With r2SCAN meta-GGA, we obtain for a substitutional zirconium impurity at the niobium site (site 2 of 2) in Hf2Nb3C5 (C2/m) (1 in 9) a density of electronic states g(E) within roughly 0.4 eV on either side of the Fermi level of 0.274 states/eV per atom.
With DFT (PBEsol), we obtain for Ru5Rh3Co4 (P3m1) a density of electronic states g(E) within roughly 0.4 eV on either side of the Fermi level of 1.075 states/eV per atom, a spin polarization near the Fermi level of -9.40 %, an arithmetic mean of the Voigt and Reuss shear moduli of 147.6 GPa, a Young's modulus E in the Hill approximation of 377.9 GPa, a C11 of 517.3 GPa and a C12 of 183.8 GPa.